## PdK2TeO5 in P2_1/m
r2SCAN meta-GGA results
shear modulus: 37 GPa
Young's modulus: 97 GPa

## Li2BeGeO4 in I-4
r2SCAN meta-GGA results
net moment: 0.0 μB/atom

## UON in F-43m
GGA-PBEsol results
energy of formation: -2.4 eV/atom

## Ga2S3 (gallium(III) sulfide) in R3m
r2SCAN meta-GGA results
net moment: 0.0 μB/atom